Calculated properties

Q: What does r²SCAN give for an O atom (bonded to 2 In, 1 Ga and 1 Zn; 3.24 Å from the defect) at interstitial H (charge -1; as H on metal; nearest metals Zn at 1.5 Å, Ga at 2.5 Å, Ga at 2.7 Å, In at 2.9 Å and Ga at 3.0 Å) in amorphous InGaZnO4 cooled from the melt at 3 K/ps (remark: such values missed their lab check; a learned potential made the glass; usually not the lowest form at this charge; includes a lasting rearrangement of the glass)?
A: The ¹⁷O QCC (C_Q) is 2.16 MHz and the quadrupolar asymmetry parameter ηQ is 0.38.

Task: estimate the r2SCAN on HSE06 geometries result for As_Hf in monoclinic HfO2 (charge -2, spin 1/2, about C1 symmetry, nucleus: O with 2 Hf at 1.96 to 1.97 Å, 2.6 Å from the atom with the most spin) (remark: this charge is never the stable one; in a test radical the isotropic part was over 25% off the all-electron value).
Answer: ¹⁷O Fermi contact term -33.5 MHz and b(¹⁷O) in A∥ = a + 2b -5.07 MHz

Q: What does r2SCAN on r2SCAN+rVV10 geometries give for a Ga atom (in C2H6Ga; bonded to 2 C, and to O of the surface) of reacted GaMe3 (split into C2H6Ga (on O) and CH3 (on Si)) on dehydrated a-SiO2 (strained, exposed Si sites, 1.4 free OH nm⁻²) (adsorbed at a surface density of 0.69 × 10¹⁴ per cm²) (remark: one small patch, and a learned potential made the glass; the surface is metastable, as it has a lower form; other products may be lower)?
A: The ground-state Bader charge of Ga is 1.41 e, the Bader charge of Ga with the core hole (hole charge included) is 1.72 e and the adsorbate's uptake of Bader electrons in response to core ionisation (overstates the charge transfer) is 0.21.

Task: estimate the optB88-vdW//r2SCAN+rVV10 result for the reaction Mo(cht)(CO)3 → Mo(cht)(CO)2* + CO* (Mo(cht)(CO)3 = tricarbonyl(cycloheptatriene)molybdenum) at a full inhibitor layer of bis(dimethylamino)dimethylsilane (bound by SiMe2(NMe2)2 → SiC4H12N* + C2H6N*; 1.3 per nm²) on bare W(110) (1.48 nm² cell) (remark: not checked against measurements; from a constrained structure, not a true saddle; the inhibitors move aside, over an unknown barrier; the top may be a constrained point on the way into the layer).
Answer: apparent activation energy relative to the separated reactants 1.45 eV and ΔETS, inhibited minus uninhibited surface, each at its best site 6.27 eV

Task: estimate the PBEsol on r2SCAN+rVV10 geometries result for anatase TiO2 with 1 Y for Ti and 1 Ta for Ti in 8 formula units (lowest arrangement found, stress-free, space group P1, the ideal anatase cell's axes a ≤ b) (remark: not checked against measurements).
Answer: mean Z*aa(Ti) 6.27 e, mean Ti BEC along b 6.17 e, average dynamical effective charge of titanium in the c direction 5.24 e, mean Z*aa(Y) 3.84 e, mean Y BEC along b 4.16 e and average dynamical effective charge of yttrium in the c direction 4.29 e

Q: What does rev-vdW-DF2 give for atomic N on the Si-terminated hexagonal MoSi2(10-11) surface (N coverage 1.4 atoms/nm², lowest-energy site) (remark: this method missed its lab check on pure metals)?
A: The N chemisorption energy (gas ref. NH3 − 3/2 H2, exothermic negative) is 0.33 eV.

Task: estimate the r2SCAN+rVV10 result for a shorted thin-film capacitor of wurtzite-structured Ga0.67Sc0.33N(0001) with Nb-terminated NbN(111) as top and bottom electrodes (thickness 8 cation layers, zigzag-chain ordering of the minority cation, B1-NbN strained to the film's in-plane lattice, single domain, abrupt interfaces, P pointing from the first layer to the last) (remark: not checked against measurements; the electrode is strained by up to 6.2%).
Answer: PDOS of cation plane 7 at the Fermi level 0.027 per eV per cation and PDOS of cation plane 8 at the Fermi level 0.080 per eV per cation

Q: What does r²SCAN give for N4 Si3 in P6_3/m, hexagonal (β-Si3N4 type, (0001) biaxial tension with equal in-plane strains, zero stress along the plane normal)?
A: The Si-N bond length (most elongated bond) under a biaxial strain of 10% is 1.910 Å, the Si-N bond length (most elongated bond) under a biaxial strain of 12% is 1.972 Å, the Si-N bond length (most elongated bond) under a biaxial strain of 12.8% is 2.015 Å, the Si-N bond length (most elongated bond) under a biaxial strain of 14% is 2.079 Å and the Si-N bond length (most elongated bond) under a biaxial strain of 16% is 2.333 Å.

Q: What does RPBE ΔSCF on r2SCAN+rVV10 geometries give for a W atom (in F4W; bonded to 4 F, and to 2 Si of the surface) of reacted WF6 (split into F4W (on Si and Ti), F (on Si and Ti) and F (on Ti)) on clean C54 TiSi2(001) surface (adsorbed at a surface density of 0.64 × 10¹⁴ per cm²) (remark: not checked against measurements; the thin slab distorts; the surface is metastable, as it has a lower form; other products may be lower; less sure for a transition metal in a compound)?
A: The work-function-corrected W 4f7/2 binding energy shift vs. W with 6 bonded F neighbours in WF6 vapour (Φ of the adsorbate-free surface added) is -8.72 eV.

Q: What does PBEsol on HSE06 geometries give for V_Ge in argutite (GeO2) (charge -2, spin 1, about Ci symmetry, nucleus: Ge with 6 O at 1.77 to 1.95 Å, 3.5 Å from the atom with the most spin, mean of 2 alike)?
A: The CQ(⁷³Ge) is 42.7 MHz and the Voronoi spin population of the atom is -0.001 electrons.

Q: What does r2SCAN ΔSCF on r2SCAN+rVV10 geometries give for a C atom (bonded to O and S, and to Ir of the surface) of intact adsorbed COS on Ir(111)-(2×2) with 0.25 ML of O in fcc sites (adsorbed at a surface density of 0.98 × 10¹⁴ per cm²) (remark: not checked against measurements; at best metastable, as a reacted form is lower)?
A: The C 1s CLS with the bare substrate's work function added, vs. gaseous COS (C site bonded to O and S) is -4.12 eV, the initial-state part of the C 1s shift (relative to C bonded to O and S in gaseous COS, after adding the adsorbate-free surface's work function) is -0.21 eV and the final-state (screening) part of the C 1s shift (relative to C bonded to O and S in gaseous COS, after adding the adsorbate-free surface's work function) is -3.91 eV.

Task: estimate the optB88-vdW//rev-vdW-DF2 result for dissociation of adsorbed Ru(cyclo[CCHCHCHCH]) into Ru* and cyclo[CCHCHCHCH]* on Ru(10-15) (remark: this method puts whole depositions too far uphill).
Answer: reaction energy with each species adsorbed separately -0.01 eV

Task: estimate the binary-encounter-Bethe (BEB) theory on Hartree-Fock orbitals with an ωB97M-V threshold result for gaseous GaF(NH2) (name: amidofluorogallium) (remark: not checked against measurements).
Answer: peak value of the total electron ionisation cross-section Q_ion 6.18 Å² and electron energy at the peak of the ionisation cross section 92 eV

Task: estimate the r²SCAN result for the (N_i + Sb_Si) complex in diamond cubic Si in Fd-3m, cubic (charge state +1, Cs symmetry).
Answer: ⟨d(N–Si)⟩ (defect N, 3 neighbors, 64-site cell, 1 k-point) 1.739 Å and net integrated spin magnetization 1 μ_B

Q: What does PBEsol on r2SCAN+rVV10 geometries give for an unsupported (111) nanosheet comprising 5 cationic layers of orthorhombic Pca21-Hf0.5Zr0.5O2 (Ps along c, interleaved Hf and Zr atomic layers, double-sided H2O adsorption, 4 per side per 45 Å² cell) (remark: the same calculation in r2SCAN+rVV10 missed its lab check; includes the effect of the field from its faces' net charge)?
A: The ΔE_ads per H2O vs. the bare slab (exothermic if negative) is -1.154 eV.

Task: estimate the r2SCAN on r2SCAN+rVV10 geometries result for a C atom (in C2H6Al; bonded to 3 H and Al; C-Al 1.99 Å) of the adsorbed product of the step O-SiMe3* + Al2Me6 → O-Al2Me5* + SiMe4 (earlier: SiMe3(NMe2) binds at O-H and loses NMe2 as HNMe2) on hydroxylated α-Al2O3(0001) surface with 15.3 bridging OH groups per nm² (adsorbed at a surface density of 0.73 × 10¹⁴ per cm²) (remark: the product may have lower forms).
Answer: ground-state Bader charge of C -0.70 e, Bader charge of C with the core hole (hole charge included) -1.35 e and adsorbate's uptake of Bader electrons in response to core ionisation (overstates the charge transfer) 0.10

Q: What does HSE give for an O vacancy holding one H (charge 0; as H on metal; the missing O was bonded to 1 Ga and 3 Zn; nearest metals Ga at 2.0 Å, Zn at 2.0 Å, Zn at 2.3 Å, Zn at 2.6 Å and Ga at 3.5 Å) in non-crystalline Ga-Zn oxide of metal composition Ga:Zn = 1:2 (remark: not checked against measurements; a learned potential made the glass)?
A: The energy relative to the average of the states with one more and one fewer electron (positive means this form is never stable) is 0.59 eV.

Task: estimate the harmonic transition-state theory on r2SCAN+rVV10//rev-vdW-DF2 result for the reaction CH3C(CH3)NC(CH3)NC(CH2)CH2* + O* → CH3C(CH2)NC(CH3)NC(CH2)CH2* + OH* on Cu(111) (remark: the same calculation in rev-vdW-DF2 missed its lab check on barriers).
Answer: common logarithm of the rate constant of the forward reaction in s⁻¹ per site, at 200 °C and unit coverages 11.1, common logarithm of the rate constant of the forward reaction in s⁻¹ per site, at 300 °C and unit coverages 11.2, common logarithm of the rate constant of the forward reaction in s⁻¹ per site, at 400 °C and unit coverages 11.2 and log10 of the reverse rate constant in s⁻¹ at 300 °C, per site at unit coverages 5.7

Q: What does rev-vdW-DF2 give for the reaction BCl3* → BCl2* + Cl* on Mo(111) (remark: not checked against measurements)?
A: The reaction energy with each species adsorbed separately is -0.47 eV.

Q: What does r2SCAN+rVV10 give for the ligand transfer F* + HI → I* + HF, which hands I to a top Zr atom (originally bonded to 5 F and 3 O) on m-ZrO2(-111) fluorinated to 18.0 F per nm² (surface area of 1.33 nm² per cell) (remark: not checked against measurements; the starting site has a lower form; the surface is metastable, as it has a lower form)?
A: The binding energy of the reactant on the surface before reaction (negative if bound) is -0.39 eV, the energy of reaction between the separated reactants and the separated products is 0.57 eV, the final-state energy before desorption, relative to the separated reactants is 0.16 eV and the desorption energy (E_des) of the gas-phase product is 0.41 eV.

Task: estimate the rev-vdW-DF2 result for Ta in place of one Si atom 5.1 Å below the Si-terminated PtSi(011) surface (axes b < a < c) (remark: this method missed its lab check on pure metals).
Answer: substitution energy E_sub (Ta on the Si site, elemental solid reference states) 1.87 eV

Q: What does r2SCAN+rVV10 give for a free-standing (110) film of 4 cation layers cut from rutile (P42/mnm) SnO2 (2×1 cell, with 2 HCl taken up on each face per 43 Å² cell) (remark: not checked against measurements)?
A: The average bond length of surface Cl bonded to 1 cation is 2.39 Å, the mean q_Bader of surface Cl bound to 1 cation is -0.58 e, the mean d(M–O_3c) at the surface is 2.06 Å, the average Bader charge on surface O atoms bonded to 3 cations is -1.30 e, the average M–OH bond length for surface OH coordinated to 2 cations is 2.11 Å and the average Bader charge per surface OH group with 2 cation neighbors is -0.63 e.

Task: estimate the ωB97M-V//ωB97X-D3(BJ) result for the gas-phase dissociation c-C4H3F5⁻ (much stretched) → C4H2F5 (SMILES FC1[CH]C(F)(F)C1(F)F) + H⁻ (parent molecule: 1,1,2,2,3-pentafluorocyclobutane) (remark: not checked against measurements; the ion is at best metastable).
Answer: 0 K dissociation energy 3.23 eV

Q: What does LAK give for P3 Ti4 in I-43d, cubic (cell and coordinates from the r²SCAN meta-GGA)?
A: The areal ballistic conductance for transport normal to the (001) plane is 0.461 ×10¹⁵ S/m², the areal ballistic conductance for transport normal to the (110) plane is 0.450 ×10¹⁵ S/m² and the areal ballistic conductance for transport normal to the (111) plane is 0.466 ×10¹⁵ S/m².

Task: estimate the RPBE//rev-vdW-DF2 result for CN-covered Rh(211) (in-plane cell area 1.07 nm²).
Answer: average formation energy per adsorbate at a coverage of 0.9 nm⁻², relative to gas-phase CH4, NH3 and H2 1.94 eV, average formation energy per adsorbate at a coverage of 2.8 nm⁻², relative to gas-phase CH4, NH3 and H2 1.97 eV, average formation energy per adsorbate at a coverage of 3.7 nm⁻², relative to gas-phase CH4, NH3 and H2 2.22 eV, average formation energy per adsorbate at a coverage of 5.6 nm⁻², relative to gas-phase CH4, NH3 and H2 2.42 eV, average formation energy per adsorbate at a coverage of 7.5 nm⁻², relative to gas-phase CH4, NH3 and H2 2.67 eV and average formation energy per adsorbate at a coverage of 8.4 nm⁻², relative to gas-phase CH4, NH3 and H2 2.82 eV

Q: What does HSE give for C on S's site in 2H-MoS2 in P63/mmc?
A: The ZPL position for electron capture by a center of charge 0 is 0.77 eV, the structural relaxation energy after a defect of charge 0 captures an electron is 0.10 eV, the mean energy of the phonons coupled to electron capture by a center of charge 0 is 56 meV, the Huang–Rhys factor (lower bound) for electron capture in the 0 charge state is 1.8, the classical barrier for electron capture by multiphonon emission at a center of charge 0 is 1.12 eV and the emission peak energy for radiative electron capture in charge state 0 is 0.67 eV.

Q: What does HSE06-D3(BJ)//r2SCAN+rVV10 give for a neutral P atom on Ge's site in H-terminated Ge(110) (A = 1.36 nm² per surface cell) (remark: r2SCAN+rVV10 missed its lab check; its electronic state is in doubt)?
A: The ΔE_seg from layer 6 to the surface layer, negative when the atom prefers the surface layer is -0.12 eV, the E(layer 2) − E(layer 6) is -0.04 eV, the segregation energy from the sixth atomic layer to the third atomic layer, negative if favourable is 0.01 eV, the segregation energy from layer 6 to layer 4, negative if favorable is 0.00 eV and the segregation energy from the sixth atomic layer to the top atomic layer, with that site's H gone to the gas as ½ H2 (negative if favourable) is -1.30 eV.

Task: estimate the r2SCAN+rVV10 on rescaled r2SCAN geometries result for carbon hopping between interstitial positions in Al2 Cu1 in I4/mcm, tetragonal (remark: not checked against measurements).
Answer: migration energy Em along [001] excluding zero-point energy 0.86 eV and Em along [001] (incl. r2SCAN ZPE) 0.83 eV

Q: What does r2SCAN+rVV10 give for w-AgI with a 180° domain wall on (11-20) (armchair IDB) (remark: this method missed its lab check)?
A: The expansion perpendicular to the domain wall is -25 pm.

Q: What does r2SCAN+rVV10//rev-vdW-DF2 give for Al(CH3CH(CH2)CH3)2Cp adsorbed on Al-terminated Al3Ti(110) (remark: the same calculation in rev-vdW-DF2 missed its lab check)?
A: The ΔEf (reference: Al(CH3CH(CH2)CH3)2Cp gas) is -0.84 eV and the formation energy w.r.t. Al(s) + CH4(g) + H2(g) is 11.42 eV.

Task: estimate the optB88-vdW//rev-vdW-DF2 result for the reaction Mo(Cp)* → Mo(cyclo[CCHCHCHCH])* + H* on Mo/N-terminated β-Mo2N(001) (remark: the same calculation in rev-vdW-DF2 missed its lab check).
Answer: activation energy from the adsorbed reactant 0.81 eV

Q: What does r²SCAN give for an O vacancy holding one H in amorphous In-Zn oxide (In:Zn = 2:1) (charge +1, with H bonded to In at 1.87 Å, In at 1.99 Å, and 2.45 Å from the nearest O) (remark: a learned potential made the glass; this method's wavenumbers just missed their lab check)?
A: The highest harmonic vibrational frequency of H is 1543 1/cm and the q_Bader(H) is -0.48 e.